Simulation summary

Compound	Space group	System	Functional	Remark	Result	observed
tetragonal TiFe4Ga8	I4/mmm	-	r2SCAN meta-GGA	-	magnetic moment 0.49 μ_B/atom	-
tetragonal Cu2BeSiTe4	I-42m	-	AFQMC on cohesion (against r2SCAN+rVV10)	-	ΔE_coh (AFQMC − DFT) -0.18 eV per atom	-
monoclinic ErZrSbO5	P2/c	-	r2SCAN meta-GGA	4f moments left out	magnetic moment 0.00 μ_B/atom	-
orthorhombic Ba2C3	Immm	-	the learned potential PET-MAD, at its own relaxed structure and not DFT's	-	equilibrium volume predicted by a machine-learned interatomic potential 23.11 Å³/atom; MLIP formation energy (MLIP-relaxed structures) -0.171 eV per atom; formation energy with respect to competing phases, with relaxations and energies from the same ML interatomic potential -60 meV/atom	-
rhombohedral Li2Co	R-3m	-	r2SCAN meta-GGA	-	volume 13.1 Å³/atom	-
monoclinic Lu2Zn2O5	C2/c	-	r2SCAN meta-GGA	-	volume 13.1 Å³/atom	-
cubic SrF2	Fm-3m	-	diffusion Monte Carlo on cohesion (with LDA's fixed nodes)	-	DMC atomization energy per atom 5.41 eV per atom	cohesive energy = 5.28 eV per atom (heats of formation)
AgScMoO5	P212121	-	r2SCAN meta-GGA	-	volume 14.1 Å³/atom	-
TaNiSn	F-43m	-	r2SCAN meta-GGA	-	calculated energy band gap 0.00 eV	-
CeMgScN3	Imm2	-	r2SCAN meta-GGA	-	enthalpy of formation -1.56 eV per atom	-
cubic Hf3NbFe2	Fd-3m	-	r2SCAN meta-GGA	-	ρ_calc 11.49 g cm⁻³; cohesive energy 5.88 eV per atom; D(EF) 0.673 per eV per atom	-
tetragonal Ba2SiAs4	I-42d	-	r2SCAN+rVV10	-	calculated energy band gap 0.87 eV	-
cubic Ti3MnFe4Co4AlSi3	Fm-3m	-	r2SCAN meta-GGA	-	B0 222 GPa	-
tetragonal BaCuAlAs2	I-4m2	-	r2SCAN meta-GGA	-	enthalpy of formation -0.82 eV per atom	-
triclinic Gd3CuO6	P-1	-	r2SCAN+U	-	spin-spiral energy gain over the lowest collinear state 0.0 meV per magnetic atom; deviation from collinearity of the nearest mutually rotated spins in the spin spiral 0.00 deg; spin-spiral rotation angle per unit length 0 ° per nm	-
InSi6	R3	-	r2SCAN meta-GGA	-	ρ_calc 2.93 g cm⁻³; formation energy ΔEcp relative to the most competing phases 166 meV/atom; cohesive energy 4.18 eV per atom; D(EF) 0.19 per eV per atom	-
tetragonal Y4MgIrSi2	I4/mcm	-	r2SCAN meta-GGA	-	relative excess of the density of states just below the Fermi level over that just above 18 %; min(DOS just below EF, DOS just above EF) 0.40 per eV per atom	-
trigonal MgSb4Te4	P-3m1	-	r2SCAN+rVV10	-	enthalpy of formation -0.28 eV per atom	-
SrW5Si3	Pmma	-	r2SCAN meta-GGA	-	volume 17.9 Å³/atom	-
NbSn2	C2/m	no spin	r2SCAN meta-GGA	-	enthalpy of formation -0.06 eV per atom	-
monoclinic TiAgAu2P5	C2/m	-	r2SCAN+rVV10	-	ρ_calc 7.60 g cm⁻³; formation energy ΔEcp relative to the most competing phases 165 meV/atom; cohesive energy 3.94 eV per atom; D(EF) 0.19 per eV per atom	-
monoclinic MnVO4	P2_1	-	r2SCAN+U	-	enthalpy of formation -2.18 eV per atom	-
Zn4SbSe2Br	I-42m	-	r2SCANh	-	volume 25.4 Å³/atom	-
monoclinic MnAl4O8	P2_1/c	-	HSE06 hybrid DFT	-	HSE06 Young's modulus 404 GPa; shear modulus (HSE06) 164 GPa; B0 254 GPa	-
tetragonal ZnMnO2	I-42d	-	HSE06 hybrid DFT	-	mean AM spin splitting at the HSE06 level 0.017 eV	-
Zn2Ga2Al2As4SeS	P3m1	light: 638, lifetime: 1, gap: HSE06, bands: semilocal	AMSET (on r2SCAN's bands)	-	electron mobility in the cell 1090.6 cm² V⁻¹ s⁻¹; hole mobility in the cell 134.3 cm² V⁻¹ s⁻¹	-
hexagonal U2ZnGa3	P6_3/mmc	(10-10)-oriented surface	r2SCAN meta-GGA	-	surface formation energy 1.41 J/m²	-
trigonal Mg4SnB2	P-3m1	-	r2SCAN meta-GGA	-	volume 17.0 Å³/atom	-
orthorhombic HfMnZn2	Pmm2	-	r2SCAN meta-GGA	-	ρ_calc 9.64 g cm⁻³; formation energy ΔEcp relative to the most competing phases 31 meV/atom; cohesive energy 3.33 eV per atom; D(EF) 0.50 per eV per atom	-
tetragonal TaRhZn	P4/mmm	-	r2SCAN meta-GGA	-	ρ_calc 12.81 g cm⁻³; formation energy ΔEcp relative to the most competing phases 34 meV/atom; D(EF) 0.42 per eV per atom	-
hexagonal dithallium selenide	P6_3/mmc	-	r2SCAN+rVV10	-	B0 16 GPa	-
K2NaAs	P63/mmc	(10-10) surface	r2SCAN+rVV10	-	surface formation energy 0.32 J/m²	-